formula, theory, remark, result
O migration along the Σ9 (114)[1-10] symmetrical tilt grain boundary in fcc Cu, PBEsol, the same calculation in r2SCAN missed its lab check, "activation enthalpy of diffusion in the [1-10] direction, including any defect formation enthalpy 0.46 eV; activation enthalpy of diffusion in the [22-1] direction, including any defect formation enthalpy 1.08 eV; change in diffusion activation energy from bulk to boundary (direction of lowest activation energy) -0.12 eV; segregation-corrected activation energy difference, Q_gb + E_seg − Q_bulk (easiest direction) -0.82 eV"
Mn diffusion along the Σ5 (210)[001] symmetric tilt grain boundary in fcc Rh, PBEsol, the same calculation in r2SCAN missed its lab check, "activation enthalpy of diffusion in the [001] direction, including any defect formation enthalpy 1.88 eV; activation enthalpy of diffusion in the [1-20] direction, including any defect formation enthalpy 2.25 eV; change in diffusion activation energy from bulk to boundary (direction of lowest activation energy) -2.03 eV; segregation-corrected activation energy difference, Q_gb + E_seg − Q_bulk (easiest direction) -2.18 eV"
GB diffusion of H in the Σ5 (310)[001] symmetric tilt GB of fcc Au, PBEsol, the same calculation in r2SCAN missed its lab check, "activation enthalpy of diffusion in the [001] direction, including any defect formation enthalpy 0.11 eV; activation enthalpy of diffusion in the [1-30] direction, including any defect formation enthalpy 0.20 eV; change in diffusion activation energy from bulk to boundary (direction of lowest activation energy) -0.01 eV; segregation-corrected activation energy difference, Q_gb + E_seg − Q_bulk (easiest direction) -0.39 eV"
Ti diffusion along the Σ3(112)[1-10] symmetric tilt GB in bcc Mo, RPBE, the same calculation in r2SCAN missed its lab check, "activation enthalpy of diffusion in the [1-10] direction, including any defect formation enthalpy 3.76 eV; activation enthalpy of diffusion in the [11-1] direction, including any defect formation enthalpy 3.63 eV; change in diffusion activation energy from bulk to boundary (direction of lowest activation energy) -0.46 eV; segregation-corrected activation energy difference, Q_gb + E_seg − Q_bulk (easiest direction) -0.35 eV"
P migration in bulk Ru, r2SCAN, this method missed its lab check, Q (formation + migration) 3.62 eV
Re diffusion along the Σ5 (310)[001] symmetric tilt grain boundary in fcc Ir, RPBE, the same calculation in r2SCAN missed its lab check; may depend on the cell's width, "activation enthalpy of diffusion in the [1-30] direction, including any defect formation enthalpy 2.59 eV"